{"formula": "amorphous 2:1:1 indium-gallium-zinc oxide", "case": "O atom (bonded to 3 In and 1 Zn; to 2 In and 1 Zn without the defect; 3.45 Å from the defect) at interstitial H (charge -1; as a hydroxyl; nearest metals In at 2.6 Å, Zn at 2.6 Å, In at 2.6 Å, In at 2.6 Å and Zn at 2.7 Å)", "xc": "HSE06 on r2SCAN geometries", "remark": "such values missed their lab check; a learned potential made the glass; it may ionize in a larger cell; metals trap two of the electrons, and in HSE06 such forms are almost never as stable as charge +1", "¹⁷O C_Q [MHz]": 1.69}
{"formula": "amorphous In-Ga-Zn oxide (In:Ga:Zn = 1:1:4)", "case": "O atom (bonded to 1 Ga and 3 Zn; 3.08 Å from the defect) at an O vacancy holding one H (charge +1; as H on metal; the missing O was bonded to 1 Ga and 2 Zn; nearest metals Ga at 1.7 Å, Zn at 1.9 Å, Zn at 2.9 Å, Ga at 3.4 Å and Zn at 3.4 Å)", "xc": "LAK on r2SCAN geometries", "remark": "such values missed their lab check; a learned potential made the glass", "¹⁷O C_Q [MHz]": -2.85}
{"formula": "amorphous 1:2:1 indium-gallium-zinc oxide", "case": "O atom (bonded to 2 In, 1 Ga and 1 Zn; 2.55 Å from the defect) at an O vacancy holding one H (charge +1; as H on metal; the missing O was bonded to 3 In and 1 Ga; nearest metals In at 1.9 Å, In at 2.5 Å, In at 2.6 Å, Ga at 2.7 Å and Zn at 3.0 Å)", "xc": "LAK on r2SCAN geometries", "remark": "such values missed their lab check; a learned potential made the glass; includes a lasting rearrangement of the glass", "¹⁷O C_Q [MHz]": -2.07}
{"formula": "amorphous InGaZnO4 generated with a cooling rate of 3 K/ps", "case": "O atom (bonded to 1 In, 2 Ga and 1 Zn; 2.82 Å from the defect) at an O vacancy (charge 0; the missing O was bonded to 1 In, 1 Ga and 1 Zn; nearest metals Ga at 1.5 Å, Zn at 1.8 Å, In at 1.8 Å, In at 3.4 Å and Zn at 3.4 Å)", "xc": "LAK on r2SCAN geometries", "remark": "such values missed their lab check; a learned potential made the glass", "¹⁷O C_Q [MHz]": 2.46}